With r²SCAN+rVV10 with independent particles and HSE06's gap, at 589 nm, we obtain for ordered Rb₀.₅Li₀.₅LuS₂ (space group R3̄m) (gap: HSE06, wavelength: 589, thickness: 500) a refractive index at 589 nm (for photon energies below the direct gap) of 2.35 and a double refraction at 589 nm (if that is longer than the direct-gap wavelength) of 0.102.

Calculations on LiAg₂SbS₃ (space group Cc) (gap: HSE06, wavelength: 589, thickness: 500) with r²SCAN+rVV10 with independent particles and HSE06's gap, at 589 nm yield a refractive index at 589 nm (for photon energies below the direct gap) of 2.93 and a double refraction at 589 nm (if that is longer than the direct-gap wavelength) of 0.227.

Calculations on RbKO (space group Pnma) (gap: HSE06, wavelength: 589, thickness: 500) with r²SCAN+rVV10 with independent particles and HSE06's gap, at 589 nm yield a refractive index at 589 nm (for photon energies below the direct gap) of 1.82 and a double refraction at 589 nm (if that is longer than the direct-gap wavelength) of 0.032.

With r²SCAN+U with independent particles and HSE06's gap, at 589 nm, we obtain for Ca5Mn4O10 (space group C2) (gap: HSE06, wavelength: 589, thickness: 500) a refractive index at 589 nm (for photon energies below the direct gap) of 2.06 and a double refraction at 589 nm (if that is longer than the direct-gap wavelength) of 0.178.

Calculations on orthorhombic SrSnO₃ (space group Pnma) (gap: G0W0, wavelength: 589, thickness: 500) with r²SCAN+rVV10 with independent particles and G0W0's gap, at 589 nm yield a refractive index at 589 nm (for photon energies below the direct gap) of 1.92 and a double refraction at 589 nm (if that is longer than the direct-gap wavelength) of 0.011.

Calculations on BiGaO₃ (space group Cm) (gap: HSE06, wavelength: 589, thickness: 500) with r²SCAN+rVV10 with independent particles and HSE06's gap, at 589 nm yield a refractive index at 589 nm (for photon energies below the direct gap) of 2.31 and a double refraction at 589 nm (if that is longer than the direct-gap wavelength) of 0.154.

With r²SCAN with independent particles and HSE06's gap, at 589 nm, we obtain for LuAgF₄ (space group I4/mcm) (gap: HSE06, wavelength: 589, thickness: 500) a refractive index at 589 nm (for photon energies below the direct gap) of 1.62 and a double refraction at 589 nm (if that is longer than the direct-gap wavelength) of 0.007.

With PBE with independent particles and HSE06's gap, at 589 nm, we obtain for PrLuO₃ (space group Cmcm) (gap: HSE06, wavelength: 589, thickness: 500) (remark: 4f levels left out) a refractive index at 589 nm (for photon energies below the direct gap) of 2.16 and a double refraction at 589 nm (if that is longer than the direct-gap wavelength) of 0.101.

With r²SCAN with independent particles and HSE06's gap, at 589 nm, we obtain for K2Cu2TiSe4 (space group P222) (gap: HSE06, wavelength: 589, thickness: 500) a refractive index at 589 nm (for photon energies below the direct gap) of 2.83 and a double refraction at 589 nm (if that is longer than the direct-gap wavelength) of 0.480.

Calculations on LiAuS (space group Cmme) (gap: HSE06, wavelength: 589, thickness: 500) with r²SCAN+rVV10 with independent particles and HSE06's gap, at 589 nm yield a refractive index at 589 nm (for photon energies below the direct gap) of 2.68 and a double refraction at 589 nm (if that is longer than the direct-gap wavelength) of 0.431.

Calculations on Na₂Si₂S₅ (space group Cmcm) (gap: HSE06, wavelength: 589, thickness: 500) with r²SCAN with independent particles and HSE06's gap, at 589 nm yield a refractive index at 589 nm (for photon energies below the direct gap) of 2.10 and a double refraction at 589 nm (if that is longer than the direct-gap wavelength) of 0.028.

Calculations on CsPbBiF₆ (space group P1̄) (gap: HSE06, wavelength: 589, thickness: 500) with r²SCAN with independent particles and HSE06's gap, at 589 nm yield a refractive index at 589 nm (for photon energies below the direct gap) of 1.71 and a double refraction at 589 nm (if that is longer than the direct-gap wavelength) of 0.010.

With r²SCAN with independent particles and HSE06's gap, at 589 nm, we obtain for KReO4 (space group I41/a) (gap: HSE06, wavelength: 589, thickness: 500) a refractive index at 589 nm (for photon energies below the direct gap) of 1.87 and a double refraction at 589 nm (if that is longer than the direct-gap wavelength) of 0.004.

With r²SCAN+rVV10 with independent particles and HSE06's gap, at 589 nm, we obtain for Cs2KAuF6 (space group P4/mmm) (gap: HSE06, wavelength: 589, thickness: 500) a refractive index at 589 nm (for photon energies below the direct gap) of 1.58 and a double refraction at 589 nm (if that is longer than the direct-gap wavelength) of 0.101.

With r²SCAN with independent particles and HSE06's gap, at 589 nm, we obtain for Li₂WO₄ (space group Fd3̄m) (gap: HSE06, wavelength: 589, thickness: 500) a refractive index at 589 nm (for photon energies below the direct gap) of 1.96 and a double refraction at 589 nm (if that is longer than the direct-gap wavelength) of 0.000.

With r²SCAN with independent particles and HSE06's gap, at 589 nm, we obtain for Rb₄CO₂(C₂O₄)₂ (space group P2/m) (gap: HSE06, wavelength: 589, thickness: 500) a refractive index at 589 nm (for photon energies below the direct gap) of 1.56 and a double refraction at 589 nm (if that is longer than the direct-gap wavelength) of 0.264.

With r²SCAN with independent particles and HSE06's gap, at 589 nm, we obtain for scheelite SrWO₄ (space group I4₁/a) (gap: HSE06, wavelength: 589, thickness: 500) a refractive index at 589 nm (for photon energies below the direct gap) of 1.94 and a double refraction at 589 nm (if that is longer than the direct-gap wavelength) of 0.033.

Calculations on Sr₃MnNb₂O₉ (space group P321) (gap: HSE06, wavelength: 589, thickness: 500) with r²SCAN+U with independent particles and HSE06's gap, at 589 nm yield a refractive index at 589 nm (for photon energies below the direct gap) of 2.17 and a double refraction at 589 nm (if that is longer than the direct-gap wavelength) of 0.032.

Calculations on CsSbSe2 (space group P21/c) (gap: HSE06, wavelength: 589, thickness: 500) with r²SCAN+rVV10 with independent particles and HSE06's gap, at 589 nm yield a refractive index at 589 nm (for photon energies below the direct gap) of 3.06 and a double refraction at 589 nm (if that is longer than the direct-gap wavelength) of 0.824.

Calculations on CsScHfO₄ (space group P1̄) (gap: HSE06, wavelength: 589, thickness: 500) with r²SCAN with independent particles and HSE06's gap, at 589 nm yield a refractive index at 589 nm (for photon energies below the direct gap) of 1.85 and a double refraction at 589 nm (if that is longer than the direct-gap wavelength) of 0.113.

Calculations on LaRhO₃ (space group Pnma) (gap: HSE06, wavelength: 589, thickness: 500) with r²SCAN with independent particles and HSE06's gap, at 589 nm yield a refractive index at 589 nm (for photon energies below the direct gap) of 3.13 and a double refraction at 589 nm (if that is longer than the direct-gap wavelength) of 0.125.

With r²SCAN+U with independent particles and HSE06's gap, at 589 nm, we obtain for monoclinic MnV₂O₆ (gap: HSE06, wavelength: 589, thickness: 500) a refractive index at 589 nm (for photon energies below the direct gap) of 2.69 and a double refraction at 589 nm (if that is longer than the direct-gap wavelength) of 0.399.

Calculations on Na3Nb3O6(BO3)2 (space group Cc) (gap: G0W0, wavelength: 589, thickness: 500) with r²SCAN with independent particles and G0W0's gap, at 589 nm yield a refractive index at 589 nm (for photon energies below the direct gap) of 1.97 and a double refraction at 589 nm (if that is longer than the direct-gap wavelength) of 0.015.

With r²SCAN with independent particles and HSE06's gap, at 589 nm, we obtain for NaLiSi₃O₇ (space group C222₁) (gap: HSE06, wavelength: 589, thickness: 500) a refractive index at 589 nm (for photon energies below the direct gap) of 1.53 and a double refraction at 589 nm (if that is longer than the direct-gap wavelength) of 0.003.